Calculated properties

| formula | symmetry | case | functional | remark | electron band mass [m_e] | experimental value |
|---|---|---|---|---|---|---|
| ZrSeS | - | sheet | DFT (PBE) | - | 0.38 | - |
| ordered Hf0.5Zr0.5S2 | No. 10 | - | GLLB-SC | doubtful | 0.63 | - |
| LaYTaNbO8 | C2 | - | DFT (PBE) | doubtful | 2.75 | - |
| aluminum chloride AlCl3 | No. 12 | - | rev-vdW-DF2 | - | 0.98 | - |
| yttrium indium aluminum oxide YInAl2O6 | No. 146 | - | RPBE | - | 0.38 | - |
| ordered Cd0.5Mg0.375Hg0.125S0.5Se0.5 | No. 156 | - | DFT (PBE) | - | 0.14 | - |
| ordered Si1.5Ge1.5N4 | No. 5 | - | revTPSS | - | 0.34 | - |
| ordered AlAs0.2Sb0.2P0.6 | No. 6 | - | DFT (PBE) | - | 0.29 | - |
| GeN2OSi | No. 9 | - | DFT (PBE) | - | 0.44 | - |
| ordered ZrSn0.5Ge0.5O4 | No. 121 | - | DFT (PBE) | - | 0.45 | - |
| barium lead titanium oxide BaPbTi2O6 | No. 107 | - | DFT (PBE) | doubtful | 0.86 | - |
| ordered In0.5Ga0.5S | No. 186 | - | optB88-vdW | - | 0.15 | - |
| 1T-SnSe2 | P-3m1 | sheet, 1 layer | PBE+D3(BJ) | - | 0.33 | - |
| Ba2ZrPbO6 | P4/mmm | - | DFT (r2SCAN) | - | 0.22 | - |
| ordered InTe0.5Se0.5 | No. 160 | sheet, 3-layer slab | PBE+D3(BJ) | - | 0.13 | - |
| Pb3BaHF7 | Amm2 | - | DFT (PBE) | - | 0.93 | - |
| ordered Na0.5Li0.5TaO3 | No. 146 | - | DFT (PBEsol) | doubtful | 0.84 | - |
| ordered Ge0.25Sn0.25Si0.5O2 | No. 71 | - | DFT (PBE) | - | 0.29 | - |
| beta-GaS | No. 194 | sheet, 2-layer slab | r²SCAN+D3(BJ) | - | 0.54 | - |
| ordered LiTa0.5Nb0.5O3 | No. 148 | - | RPBE | - | 0.62 | - |
| WSSe | P-3m1 | sheet, 3 layers | DFT-LDA | - | 0.57 | - |
| lanthanum lutetium oxide LaLuO3 | No. 11 | - | DFT (PBE) | - | 1.49 | - |
| calcium magnesium tungsten oxide CaMg5W2O12 | No. 2 | - | DFT (r2SCAN) | doubtful | 1.92 | - |
| bismuth telluride Bi2Te3 | No. 166 | - | vdW-DF-cx | doubtful: the gap is so narrow that the bands may be inverted | 0.09 | electron mass 0.58 m_e (tetradymite, density-of-states) |